Computed values

At the RPA+rSE@PBEsol//r²SCAN+rVV10 level, SiMe3Cl adsorbed on bare Ge(100), with buckled dimers (p(2×2)) (molecularly adsorbed at 0.78 per nm²) (remark: not checked against measurements) shows an adsorption energy (negative if bound) of -0.57 eV.